Formula  Space group  Case  Method  Remark  Result
otherwise H-covered 2×1 surface of diamond(001)  -  reaction PH2* → PH* + H* (decomposition of an adsorbed fragment; the group's H moves to a surface C atom that is bonded to its site) at the two atoms of one dimer (C-PH2 and bare C), cell cross-section 1.01 nm² parallel to the surface  r2SCAN+rVV10  -  H–C distance for the bond formed in the reaction, in the product 1.09 Å
w-AlN  -  P_Al defect, M_tot = 0 μ_B at q = +2, M_tot = 1 μ_B at q = +1  HISS  one charge is never the lowest (negative U)  mass-weighted lattice relaxation ΔQ between the +2 and +1 charge states 1.92 amu^½ Å; maximum displacement of any atom between the q = +2 and q = +1 geometries 0.25 Å
a-Y2Si2O7  -  one H2O molecule, lowest-energy site in one cell, centered 2.19 Å from the nearest atom of the pristine glass, shortest contact H–O 1.23 Å  rev-vdW-DF2 on r2SCAN+rVV10 geometries  not checked against measurements; a learned potential made the glass; for the intact gas, which may also react with the glass  energy of solution from the gas phase (negative if energetically favourable) -1.18 eV
SiCl4* → SiCl3* + Cl* on Si-terminated TaSi2(10-12) with 7.9 Cl nm⁻² preadsorbed  -  1.53 nm² of surface per periodic cell  RPBE//rev-vdW-DF2  the layer has a lower arrangement that the search missed; the barrier may be too high, as the path starts above the reactants' lowest state; the surface itself rearranges; counts from the reactant's rearranged layer; the top may be too high, as its layer is in a higher form than the reactant's; may include a further rebuilding of the surface; DFT didn't follow the whole path  TS energy vs. gas-phase reactant 3.43 eV; change in transition-state energy from the clean surface, with both energies relative to the gas 2.42 eV
SiO2 on the polar faces of GaN  -  N atom (bonded to 1 Si at 1.88 Å and 3 Ga at 1.89 to 1.97 Å; bonded to the added Si; 1.6 Å into the GaN from the interface at the Ga face (0001) of GaN) at a Ga dangling bond (backed by three N) with Si in place of the Ga (charge 0; 0.6 Å into the GaN from the interface at the Ga face (0001) of GaN) in a stack  DFT-HSE06  one small model of the interface  q_N (IAO, ground state) -0.90 e
hydroxylated monoclinic HfO2(-111) surface bearing 2.3 terminal OH and 2.3 bridging OH per nm²  -  reaction O-H* + GeF4 → O-GeF3* + HF (first ligand exchange), calculated in a cell of 1.31 square nanometers  r2SCAN+rVV10  other bonds change too  change in zero-point energy from the adsorbed initial state to the transition state -0.03 eV; vibrational zero-point contribution to the adsorption energy ΔE_ads in the pre-reaction complex 0.06 eV
monoclinic ZrO2  -  Sc_Zr-H_i associate, charge -1, spin 1/2, about C1 symmetry, nucleus: Zr with 7 O at 2.09 to 2.26 Å, 3.35 Å from the atom with the most spin  PBEsol on HSE06 geometries  not checked against measurements; this charge is never the stable one  ⁹¹Zr nuclear quadrupole coupling constant (NQCC) -19.2 MHz
bare Cu(100) surface  -  O atom (in CO; bonded to C) of the adsorbed product of the step CoCp(CO)2 → Co(C5H5)(CO)* + CO*, adsorption density 0.99 nm⁻²  PBEsol ΔSCF on r2SCAN+rVV10 geometries  its lab check passed, but had no case like this; the product may have lower forms  binding energy of the O 1s photoemission line (zero at the Fermi level, calibrated using one measured line) 531.23 eV
amorphous indium gallium zinc oxide with an atomic ratio of In:Ga:Zn = 4:1:1  -  O atom (neighbours Zn at 1.95 Å (which has 5 O), In at 2.17 Å (5 O), In at 2.20 Å (5 O), In at 2.29 Å (7 O); 2.58 Å from the defect) at interstitial H (charge -1; as H on metal; nearest metals Zn at 1.7 Å, In at 1.9 Å, In at 3.1 Å, Zn at 3.2 Å and In at 3.2 Å)  DFT-r2SCAN  such values missed their lab check; a learned potential made the glass; usually not the lowest form at this charge  ¹⁷O quadrupole coupling C_Q (eQV_zz/h) 1.69 MHz; electric-field-gradient (EFG) asymmetry η 0.76
α-Ga2O3  R-3c  Se on O's site  G0W0@r2SCAN + r2SCAN relaxation energies  an unsure finite-size correction; the host's gap may be too narrow; not converged with the cell's size; not checked against measurements  charge-state transition level (+6/+5) referenced to the VBM 0.87 eV; charge-state transition level (+5/+4) referenced to the VBM 1.41 eV; charge-state transition level (+4/0) referenced to the VBM 2.21 eV
amorphous In-Zn oxide (In:Zn = 1:5)  -  Zn atom (neighbours O at 1.90, 1.95, 1.97 and 2.04 Å; nearest metal Zn at 2.68 Å), defect-free, quenched sample 6  HSE06 ΔSCF on r2SCAN geometries  not checked against measurements; a learned potential made the glass  zinc 2p core-level binding energy minus its mean value in the film without defects -0.22 eV
amorphous In-Zn mixed oxide with a molar In-to-Zn ratio of 2:1  -  O atom (bonded to 4 In; 3.52 Å from the defect) at an O vacancy holding two H (charge 0; as two H on metals; the missing O was bonded to 4 In; nearest metals In at 1.7 Å, In at 2.4 Å, In at 2.4 Å, In at 2.8 Å and Zn at 3.7 Å)  DFT-r2SCAN  such values missed their lab check; a learned potential made the glass; includes a lasting rearrangement of the glass  ¹⁷O quadrupole coupling C_Q (eQV_zz/h) -2.30 MHz; electric-field-gradient (EFG) asymmetry η 0.82
a-In2O3  -  reaction In-O + NH3 → In-NH2 + H-O of one molecule with one In-O bond, one representative bond of length 2.15 Å between the attacked In (bound to 5 O) and the departing O (bound to 4 In, at 99°, 102° and 107° to the bond)  PBE0-D3(BJ) on r2SCAN+rVV10 geometries  not checked against measurements; a learned potential made the glass; other bonds change too; the search is unsure in glasses with a metal  energy of the unreacted molecule adjacent to the bond vs. the isolated molecule and guest-free glass 2.08 eV
H-covered Si(001)-2×1, strained by +3.0% in its plane  -  neutral N atom on Si's site, 2.51 nm² cell  r2SCAN+rVV10  this method missed its lab check  energy of segregation from the ninth to the first atomic layer, with the H of that site evolved as ½ H2 gas, negative when favourable -1.24 eV
uncovered InAs(110) surface  -  reaction H2 → H* + H* (dissociative adsorption), cell cross-section 1.57 nm² parallel to the surface  transition-state theory on HSE06-D3(BJ)//r2SCAN+rVV10  r2SCAN+rVV10 missed its lab check on barriers  log10 of the reaction rate per free site in s⁻¹ from the gas at 1 Torr and 100 °C -14.8; log10 of the reaction rate per free site in s⁻¹ from the gas at 1 Torr and 200 °C -10.8; log10 of the reaction rate per free site in s⁻¹ from the gas at 1 Torr and 300 °C -8.2; log10 of the reaction rate per free site in s⁻¹ from the gas at 1 Torr and 400 °C -6.3
TaB2  P6/mmm, hexagonal  Fe diffusion by exchange with a vacancy, on the Ta sublattice, in a pair with one Ta vacancy  RPBE on r2SCAN geometries  the same calculation in r2SCAN missed its lab check; an upper bound  activation energy of diffusion at a fixed vacancy concentration 4.73 eV
Ge-substituted InN (P63mc, In-site dopant fraction 2.78%, dopant density 8.9×10²⁰ cm⁻³)  -  neutral dopants in a periodic supercell, undoped r2SCAN lattice parameters, without SOC  TASK on r2SCAN geometries  not checked against measurements  scattering potential of the dopant for conduction electrons (product of cell volume and r.m.s. matrix element, wave vector change 0.55 Å⁻¹, 1.44 eV from the band edge) 40 eV Å³
antiparallel bilayer made of MgCl2 lying on PtSe2, stacked midway between the AbC AcB and AbC BaC configurations  -  atomic planes listed from the bottom, A/B/C for anions, layers strained to share one in-plane unit cell  HSE06-D3(BJ) on r2SCAN+rVV10 geometries  not checked against measurements  electrostatic potential difference (vacuum above minus vacuum below) 123.8 mV
wurtzite ZnO  -  Li_Zn-Na_Zn associate, ground-state structure at each charge state q  HSEsol  not checked against measurements  defect relaxation volume in charge state -1 at E_F = E_VBM 2.8 Å^3; relaxation volume for q = -1, E_F at the CBM 0.5 Å^3; dE_f/dε_∥ ((001) biaxial strain, tension positive, charge state -1, E_F = E_VBM) -18 meV/%; strain derivative of the defect formation energy for uniaxial stress along [100] (tensile strain positive), charge state -1, E_F at the VBM, minimum over defect orientations -11 meV/%; max ∂E_form/∂ε for [100] uniaxial stress, tension positive, maximum taken over orientations, charge state q = -1, ε_F = VBM 6 meV/%
amorphous In-Ga mixed oxide with a molar In-to-Ga ratio of 3:1  -  In atom (bonded to 5 O at 2.12 to 2.27 Å), defect-free, melt-quenched sample 6  LAK on r2SCAN geometries  such values missed their lab check, which had only other elements; a learned potential made the glass  ¹¹⁵In quadrupolar coupling constant C_Q -107 MHz
amorphous indium gallium zinc oxide with an atomic ratio of In:Ga:Zn = 5:1:6  -  O atom (neighbours In at 2.02 Å (which has 5 O), In at 2.08 Å (5 O), In at 2.17 Å (6 O), In at 2.58 Å (6 O)), defect-free, melt-quenched sample 6  HSE06 ΔSCF on r2SCAN geometries  not checked against measurements; a learned potential made the glass  oxygen 1s core-level binding energy minus its mean value in the film without defects -0.14 eV
H diffusion along the Σ3 (111)[1-10] symmetric tilt grain boundary in fcc Al  -  -  RPBE  the same calculation in r2SCAN missed its lab check  activation energy Q for diffusion parallel to [1-10], incl. any defect formation 0.18 eV; activation energy Q for diffusion parallel to [11-2], incl. any defect formation 0.18 eV; activation energy in the easiest direction minus the bulk value 0.01 eV; minimum Q_gb plus segregation energy, relative to lattice diffusion -0.03 eV
amorphous In-Zn mixed oxide with a molar In-to-Zn ratio of 1:2  -  O atom (bonded to 4 Zn at 1.92 to 2.14 Å), defect-free, melt-quenched sample 7  LAK on r2SCAN geometries  such values missed their lab check; a learned potential made the glass; the sign means little, as η is near 1  ¹⁷O quadrupole coupling C_Q (eQV_zz/h) -2.23 MHz
P42/nmc-phase Hf0.5Zr0.5O2 whose cation sites are 6.25% Sr and whose O sites are 3.12% vacant, the vacancies compensating the dopant  -  coherent with the (001) plane of the polar phase at +2% biaxial strain, in its own most stable orientation, one SQS supercell (Hf15Zr15Sr2O62)  DFT-PBEsol  not checked against measurements; the tetragonal cell is distorted, and is tetragonal only on average  min(a_pc, b_pc, c_pc) 5.044 Å; intermediate axis length of the pseudocubic unit cell 5.141 Å; length of the longest pseudocubic cell edge 5.371 Å
clean NiSi(010) surface (indexed in Pnma with b as the shortest axis)  -  C atom (bonded to 3 H and C; one of 6 alike) of intact adsorbed SiH2(NHtBu)2, adsorption density 0.44 nm⁻²  r2SCAN ΔSCF on r2SCAN+rVV10 geometries  not checked against measurements; the thin slab distorts; the surface is metastable, as it has a lower form  initial-state part of the C 1s shift (relative to C bonded to 3 H and C in gaseous SiH2(NHtBu)2, after adding the adsorbate-free surface's work function) 1.14 eV
TiN(111), with a full layer of NH in the places of the next N  -  reaction N-Ti(NEtMe)3* + NH3 → N-Ti(NH2)(NEtMe)2* + HNEtMe (co-reactant's ligand exchange; following N-H* + Ti(NEtMe)4 → N-Ti(NEtMe)3* + HNEtMe; the grafted Ti is bonded to one N of the surface), 0.93 nm² cell  r2SCAN+rVV10  -  Ti–N distance for the bond formed in the reaction, in the product 1.98 Å; H–N distance for the bond formed in the reaction, in the product 1.02 Å
reaction iPr-dad* → CH3CH(CH2)NCHCHNCH(CH3)CH3* + H* on Al-terminated NiAl(100)  -  iPr-dad: 1,4-diisopropyl-1,4-diazabutadiene  RPBE//rev-vdW-DF2  -  activation barrier relative to the adsorbed reactant 1.35 eV; TS energy vs. gas-phase reactant -0.73 eV
lanthanum substituting for silicon near the interface of amorphous La2O3 on amorphous SiO2  -  2.7 Å into the amorphous SiO2 from interface 1, at a site bonded to 4 O, Fermi level at the VBM of amorphous La2O3, against double hcp La and Si  DFT-HSE06  one site in one model; includes a wider rearrangement of the stack; not converged with the cell's size; a hybrid's energy for a metal is a doubtful reference; not checked against measurements  formation energy, charge state -1 2.08 eV
single W atom adsorbed on a pseudomorphic Pd bilayer on Ru(0001)  -  -  r2SCAN+rVV10  the added element's arrangement is assumed  minimum adatom–Pd distance at the TS of the lowest-barrier hop 2.29 Å; height h at the TS of the most favorable hop, above the top atom of the clean surface 1.56 Å; Bader charge at the saddle point of the lowest-barrier hop 0.89 e; absolute Hirshfeld spin moment of the adatom at the saddle point of the easiest hop 0.90 Bohr magnetons
6-atom Mg cluster on clean W2N(001) in the tetragonal β-Mo2N structure type  -  most stable structure located, not reacted with the substrate  DFT-PBEsol  the same calculation in r2SCAN+rVV10 missed its lab check; a larger cell may hold a lower, longer shape; the surface is metastable, as it has a lower form  island binding energy per atom with respect to well-separated adatoms (> 0 if bound) 0.28 eV; adatom detachment energy (one atom, final state an isolated adatom) 0.31 eV; E_form per atom (vs. bulk metal) -0.65 eV; binding energy per atom relative to free atoms (positive = bound) 2.37 eV; energy to split into supported clusters of 4 and 2 atoms 0.42 eV; energy to split into supported clusters of 3 and 3 atoms 0.54 eV
hydroxylated (101) face of α-cristobalite SiO2 with 4.9 OH nm⁻² present as single silanols  -  band of the bend of OH bonded to Si (mixed with the Si-O stretch of OH bonded to Si; the higher in wavenumber of 2 such; one mode per cell) at the reacting site after the step O-HfCl3* + HCOOH → O-HfCl2(O2CH)* + HCl (earlier: HfCl4 binds at O-H and loses Cl as HCl), cell covering 1.6 square nanometres  DFT-PBEsol  such values missed their lab check in r2SCAN+rVV10; another conformer than in r2SCAN+rVV10; the product may have lower forms  harmonic frequency 1018 cm⁻¹
Cl_i in low-density a-InGaZnO4 (ρ = 5.24 g/cm³)  -  charge -1, as a chloride ion, with Cl bonded to Zn at 2.52 Å, In at 2.70 Å, In at 2.87 Å  DFT-r2SCAN  a learned potential made the glass  highest harmonic LVM wavenumber of the defect in a rigid host 213 cm⁻¹; Bader charge on that Cl atom -0.70 e